Pb5Te3I4 (P-1) was studied in hybrid DFT (HSE06), where its computed E_gap equals 1.55 eV.
Within r2SCAN+rVV10, NaPbCl3 (No. 148) is found to have a computed E_gap of 3.84 eV.
MgZn(OH)4 (P-3m1) was studied in r2SCAN+rVV10, where its computed E_gap equals 3.75 eV.
Li3Lu(BO3)2 (No. 147) was studied in hybrid DFT (HSE06), where its computed E_gap equals 6.51 eV.
Within DD-r2SCANH with spin-orbit coupling, Ba2NF (No. 166) is found to have a computed E_gap of 2.39 eV.
Mg2RuH6 (No. 225) was studied in DFT (r2SCAN), where its computed E_gap equals 3.51 eV.
Within r2SCAN+rVV10, Cu2TeBr6 (No. 148) is found to have a computed E_gap of 1.41 eV.
RbCuPdTe5 (No. 11) was studied in hybrid DFT (HSE06), where its computed E_gap equals 1.42 eV.
LaPa3O9 (No. 156) was studied in hybrid DFT (HSE06), where its computed E_gap equals 3.98 eV.
KLa5Ti5O18 (R3) was studied in DD-RSH-CAM with spin-orbit coupling, where its computed E_gap equals 5.09 eV.
LiGeBr3 (No. 1) was studied in hybrid DFT (HSE06), where its computed E_gap equals 3.02 eV.
Y6PtBr10 (No. 2) was studied in r2SCAN+rVV10, where its computed E_gap equals 0.78 eV.
RbTlI2Br2 (I4mm) was studied in hybrid DFT (HSE06), where its computed E_gap equals 2.86 eV.
Within DD-r2SCANH, ScAlO3 (No. 194) is found to have a computed E_gap of 7.26 eV.
Cs2Te5 (No. 12) was studied in hybrid DFT (HSE06), where its computed E_gap equals 1.03 eV.
anti-Ruddlesden-Popper Na4OI2 was studied in DD-r2SCANH with spin-orbit coupling, where its computed E_gap equals 5.16 eV.